First-principles data

According to HISS, the O interstitial at the SiO2/Si0.5Ge0.5(001) interface (Si0.5Ge0.5 strained to Si) (distance to interface 1 = 2.4 Å, in a-SiO2, CN(Si) = 2 at q = 0, CN(Si) = 2 at q = -2) (remark: one site in one model; shallow levels aren't counted; includes a wider rearrangement of the stack; its depth differs with its charge) has a stable charge across the gap of Si0.5Ge0.5 of -2 e.